Computed values

## Zn3TeSe2 (No. 9)
r²SCANh results
formation energy: -0.80 eV per atom

## LiZr3In4 (No. 139)
r²SCAN+rVV10 results
formation energy: -0.41 eV per atom

## ZrWO4 (No. 13)
r²SCAN+U results
formation energy: -2.84 eV per atom

## InTe2 (Cmcm)
r²SCAN+rVV10 results
formation energy: -0.29 eV per atom

## Ba2FeO4 (No. 14)
r2SCAN results
formation energy: -2.44 eV per atom

## Bi2Ru2O7 pyrochlore
r2SCAN results
formation energy: -1.23 eV per atom

## IrVO5 (C2/c)
r²SCANh results
formation energy: -1.55 eV per atom

## Ti3CN2 (Immm)
revTPSS results
formation energy: -1.58 eV per atom

## NaTlS2 (No. 33)
r²SCAN+rVV10 results
formation energy: -0.67 eV per atom

## Sc4RhZn (No. 216)
r2SCAN results
formation energy: -0.50 eV per atom

## In4SnSe8 (No. 81)
r²SCAN+rVV10 results
formation energy: -0.59 eV per atom

## Li3Mg4Ni (No. 123)
r2SCAN results
formation energy: -0.05 eV per atom

## Cs3NaS2 (Ibam)
r²SCAN+rVV10 results
formation energy: -1.25 eV per atom

## Hf2Zr2AuC3 (No. 194)
r2SCAN results
formation energy: -0.94 eV per atom

## SrZnSn (No. 194)
r2SCAN results
formation energy: -0.62 eV per atom

## K2NiF4-type Ba2ZrS4
r2SCAN results
formation energy: -2.22 eV per atom